DFT results

triclinic C18H20N2O14S2 (P-1) | r2SCAN+rVV10 | elastic stiffness C44 3.2 GPa | elastic stiffness C55 8.1 GPa | elastic stiffness C66 5.1 GPa | elastic stiffness C14 2.2 GPa | elastic stiffness C15 7.0 GPa | elastic stiffness C16 5.0 GPa
Al2HfO5 (Cmcm) | r2SCAN+SOC | VB spin splitting 0.00 meV | valence-band spin-splitting coefficient α 0.00 eV Å | energy separation of the spin-split conduction bands 0.00 meV | SOC-induced spin-splitting parameter α (conduction band) 0.00 eV Å